DFT results

According to DFT-r2SCAN, a pair made of a lithium dopant on a gallium site and a boron dopant on a gallium site in wurtzite gallium nitride (net spin moment: 1 μB for charge +1, 0 μB for charge 0, metastable defect configuration for charge +1) (remark: the same atoms are lower as another defect; the spin is unsure; one charge would lose its carrier to a band; such values missed their lab check) has an effective harmonic phonon energy of the q = +1 potential energy curve in the +1/0 configuration coordinate diagram of 29 meV, a ΔE_rel at q = 0, initial geometry q = +1 of 0.27 eV, a dimensionless Huang–Rhys coupling constant S for the defect relaxing in charge state 0 from its charge +1 geometry of 4.7, an effective harmonic phonon energy of the q = 0 potential energy curve in the +1/0 configuration coordinate diagram of 42 meV and an emission FWHM at 0 K for electron capture in charge state +1 of 0.34 eV.